Computed values

SnPtO<sub>4</sub> [Cmmm], temperature: 300
functional: HSE06
lattice thermal conductivity along c at 300 K by the Boltzmann equation in HSE06: 91.27 W/(m K)

Ti3GeO8 [P2/m], temperature: 300
functional: HSE06
lattice thermal conductivity along c at 300 K by the Boltzmann equation in HSE06: 4.62 W/(m K)

Sc<sub>2</sub>GeTe<sub>4</sub> [C2/m], temperature: 300
functional: HSE06
lattice thermal conductivity along c at 300 K by the Boltzmann equation in HSE06: 1.06 W/(m K)

InLaS<sub>3</sub> [Pnma], temperature: 300
functional: HSE06
lattice thermal conductivity along c at 300 K by the Boltzmann equation in HSE06: 1.62 W/(m K)

GaCuSeS [Pmm2], temperature: 300
functional: HSE06
lattice thermal conductivity along c at 300 K by the Boltzmann equation in HSE06: 7.26 W/(m K)

2H delafossite silver cobalt oxide, temperature: 300
functional: HSE06
lattice thermal conductivity along c at 300 K by the Boltzmann equation in HSE06: 46.36 W/(m K)

Hf<sub>7</sub>Ba<sub>2</sub>O<sub>16</sub> [R-3], temperature: 300
functional: HSE06
lattice thermal conductivity along c at 300 K by the Boltzmann equation in HSE06: 5.89 W/(m K)

Ag2MgSiTe4 [I-4], temperature: 300
functional: HSE06
lattice thermal conductivity along c at 300 K by the Boltzmann equation in HSE06: 1.19 W/(m K)